| Crystal | Symmetry | System | expt. | Method | Remark | Result |
|---|---|---|---|---|---|---|
| ordered Hf0.5Ti0.5O2 | Pc | - | - | DFT-PBE | - | shortest center-to-vertex distance in the O coordination polyhedron 1.844 Å |
| cubic perovskite BaTiO3 | - | under 4.5 GPa pressure | BaTiO3 (Pm-3m) at ambient pressure: band gap 3.41 eV (thermal gap from high-temperature equilibrium conductivity (above 600 C), conductivity minimum vs PO2) | DFT-PBE | - | calculated direct gap Eg,dir 1.950 eV |
| CaZn5O6 | P3m1 | - | - | DFT-PBEsol | doubtful: the cell is unstable against strain in DFT | stiffness matrix element C11 179.4 GPa; stiffness matrix element C12 105.5 GPa; stiffness matrix element C13 95.38 GPa; stiffness matrix element C33 194.7 GPa; stiffness matrix element C44 -3.02 GPa |
| Pb2TiRuO6 | Pmm2 | -0.8% isotropic strain within the (001) plane | - | MACE-MPA-0 (machine-learned potential) | - | V/N 12.7 Å^3/atom |